Calculated properties

Q: What does GGA-PBE give for LuAcCd₂ intermetallic (Fm3̄m, no. 225)?
A: The crystal density is 8.73 g cm⁻³, the energy above the convex hull of competing phases is 59 meV/atom, the atomization energy per atom is 2.57 eV/atom and the electronic DOS g(E_F) is 1.08 per eV per atom.